{"compound": "TiRhCuGa", "space_group": "F-43m", "system": "-1.2% biaxial strain in the (111) plane", "method": "DFT (PBEsol)", "remark": "without LO-TO splitting", "top optical phonon [cm-1]": 250}
{"compound": "Ba2Au2Ag2SnGe3", "space_group": "C2", "method": "PET-OMat-S (machine-learned potential)", "volume [Å³/atom]": 24.6}
{"compound": "NbCoMo4", "space_group": "Cmmm", "system": "on the lattice of NbWMo4", "method": "r2SCAN meta-GGA", "net moment [μB/atom]": 0.40}
{"compound": "MgZnTe2", "space_group": "P-31m", "method": "OFR2", "density of states within about 0.4 eV of the Fermi level [states/eV per atom]": 0.242}
{"compound": "NbCuB", "space_group": "P-62m", "method": "HISS", "calculated band gap [eV]": 0.00}
{"compound": "FrBe2BO3F2", "space_group": "R32", "system": "+2% biaxial strain in the (0001) plane", "method": "DFT (PBEsol)", "lowest optical phonon at the zone centre (negative if imaginary) [cm⁻¹]": 63.43, "mean electronic relative permittivity": 2.426, "long-wavelength refractive index (mean over directions)": 1.558, "birefringence (extraordinary less ordinary index)": -0.067}
{"compound": "SrCaZrPbO6", "space_group": "R3", "system": "-0.8% uniaxial strain along [1-100]", "method": "DFT (PBEsol)", "volume [Å³/atom]": 13.9}
{"compound": "alpha-tantalum hemicarbide", "system": "+0.8% biaxial strain in the (11-20) plane", "method": "r2SCAN meta-GGA", "density of states within about 0.2 eV of the Fermi level [states/eV per atom]": 0.234, "energy relative to the unstrained cell [meV/atom]": 3.049, "mean in-plane stress, positive in tension [GPa]": 4.304}
{"compound": "Ca2Pd3Cu", "space_group": "R-3m", "method": "MACE-MPA-0 (machine-learned potential)", "shear modulus (Hill average) [GPa]": 36.46, "Young's modulus (Hill average) [GPa]": 94.62, "elastic constant C11 [GPa]": 135.1, "elastic constant C12 [GPa]": 51.98, "elastic constant C13 [GPa]": 47.22, "elastic constant C33 [GPa]": 138.5}
{"compound": "Cs2K2BeBi2", "space_group": "R3m", "method": "DFT (PBEsol)", "hole mass (harmonic mean over directions) [m_e]": 1.617, "shear modulus (Hill average) [GPa]": 4.41, "Young's modulus (Hill average) [GPa]": 11.68, "highest zone-centre vibration of the computed cell [cm⁻¹]": 649.0, "energy of mixing from Cs4BeBi2 and K4BeBi2 in the R-3m structure [meV/atom]": 14.5, "Poisson's ratio (Hill average)": 0.324}
{"compound": "In4AsPSb2", "space_group": "I-4", "method": "DFT (PBEsol)", "calculated band gap [eV]": 0.00}
{"compound": "Mo5S2Se6Te2", "space_group": "P3m1", "method": "vdW-DF3-opt1", "calculated band gap [eV]": 0.00}